formula  system  functional  remark  result
MFM capacitor of tetragonal (P4mm) BaTiO3 (001) with its Ru-terminated RuAl(001) top and bottom electrodes shorted  16 cation planes thick, ending in TiO2 below and BaO above, CsCl-type RuAl strained to fit the film, abrupt single-domain model, polarized away from the top interface  r2SCAN+rVV10  not checked against measurements; the electrode is strained by up to 5.9%  mid-film strain along the film normal, referenced to bulk with identical in-plane lattice constants -0.2 %
a shorted capacitor of tetragonal (P4mm) PbTiO3 (001) between RuO2-ended SrRuO3(001) electrodes  17 cation planes thick, ending in PbO, at -3% biaxial strain, cubic perovskite SrRuO3 strained to fit the film, abrupt single-domain model  r2SCAN+rVV10  not checked against measurements  mid-film strain along the film normal, referenced to bulk with identical in-plane lattice constants -1.9 %; mean bulk cation–anion polar displacement along the out-of-plane direction 0.60 Å
a shorted capacitor of tetragonal (P4mm) PbTiO3 (001) between Ru-ended RuAl(001) electrodes  17 cation planes thick, ending in TiO2, CsCl-type RuAl strained to fit the film, abrupt single-domain model  r2SCAN+rVV10  not checked against measurements; the electrode is strained by up to 8.0%  mid-film strain along the film normal, referenced to bulk with identical in-plane lattice constants -1.6 %
tetragonal P4mm PbTiO3(001) ferroelectric capacitor with Rh(001) electrodes under short-circuit boundary conditions  17 cation planes thick, ending in TiO2, fcc Rh strained to fit the film, abrupt single-domain model  r2SCAN+rVV10  not checked against measurements  mid-film strain along the film normal, referenced to bulk with identical in-plane lattice constants -2.0 %; mean bulk cation–anion polar displacement along the out-of-plane direction 0.41 Å
tetragonal P4mm BaTiO3(001) ferroelectric capacitor with V(001) electrodes under short-circuit boundary conditions  16 cation planes thick, ending in TiO2 below and BaO above, bcc V strained to fit the film, abrupt single-domain model, polarized away from the top interface  r2SCAN+rVV10  not checked against measurements; the electrode is strained by up to 5.9%  mid-film strain along the film normal, referenced to bulk with identical in-plane lattice constants 0.3 %
a shorted capacitor of tetragonal (P4mm) BaTiO3 (001) between IrO2-ended SrIrO3(001) electrodes  17 cation planes thick, ending in BaO, cubic perovskite SrIrO3 strained to fit the film, abrupt single-domain model  r2SCAN+rVV10  not checked against measurements  mid-film strain along the film normal, referenced to bulk with identical in-plane lattice constants -1.2 %; mean bulk cation–anion polar displacement along the out-of-plane direction 0.14 Å
tetragonal P4mm KNbO3(001) ferroelectric capacitor with V(001) electrodes under short-circuit boundary conditions  17 cation layers, NbO2-terminated, bcc V strained to match the film, abrupt interfaces, single domain  r2SCAN+rVV10  not checked against measurements; the electrode is strained by up to 5.8%  mid-film strain along the film normal, referenced to bulk with identical in-plane lattice constants -0.8 %
ferroelectric Pca2_1 Hf0.5Zr0.5O2(001) film sandwiched between Ti-terminated TiB2(0001) electrodes under short-circuit conditions  thickness = 8 cation planes, ordered alloy configuration, misfit strain applied to the AlB2-type TiB2 electrodes, abrupt interfaces and a single domain assumed, polarization w.r.t. nonpolar cubic fluorite  r2SCAN+rVV10  not checked against measurements  mid-film strain along the film normal, referenced to bulk with identical in-plane lattice constants 0.2 %; mean bulk cation–anion polar displacement along the out-of-plane direction 0.29 Å
tetragonal P4mm KNbO3(001) ferroelectric capacitor with Au(001) electrodes under short-circuit boundary conditions  17 cation planes thick, ending in KO, fcc Au strained to fit the film, abrupt single-domain model  r2SCAN+rVV10  not checked against measurements  mid-film strain along the film normal, referenced to bulk with identical in-plane lattice constants -0.6 %; mean bulk cation–anion polar displacement along the out-of-plane direction 0.14 Å
slab of hexagonal wurtzite Al0.67Sc0.33N(0001) in contact on both sides with the Zr-terminated surface of short-circuited ZrB2(0001) electrodes  8-cation-plane alloy film, zigzag-chain minority-cation order, AlB2-type ZrB2 strained to match, abrupt contacts, single-domain state  r2SCAN+rVV10  not checked against measurements  mid-film strain along the film normal, referenced to bulk with identical in-plane lattice constants 1.0 %; mean bulk cation–anion polar displacement along the out-of-plane direction 0.50 Å
shorted MFM capacitor with a Pca21 HfO2(001) ferroelectric layer and LaNiO3(001) electrodes (NiO2 termination)  8 cation planes thick, cubic perovskite LaNiO3 strained to fit the film, abrupt single-domain model, polarization counted from cubic fluorite  r2SCAN+rVV10  not checked against measurements; the electrode is strained by up to 6.6%; an electrode reconstructed  mid-film strain along the film normal, referenced to bulk with identical in-plane lattice constants 0.0 %
MFM capacitor of tetragonal (P4mm) BaTiO3 (001) with its Ir-terminated IrAl(001) top and bottom electrodes shorted  17 cation layers, TiO2-terminated, CsCl-type IrAl strained to match the film, abrupt interfaces, single domain  r2SCAN+rVV10  not checked against measurements; the electrode is strained by up to 6.2%  mid-film strain along the film normal, referenced to bulk with identical in-plane lattice constants -0.7 %